Computed values

crystal	space group	functional	remark	energy relative to the composition-weighted average of RbNa2H3 and RbLi2H3 in their Immm forms [meV/atom]
RbNaLiH3	Imm2	MACE-MPA-0 (machine-learned potential)	doubtful: the cell and its end members may not have kept one structure	17.11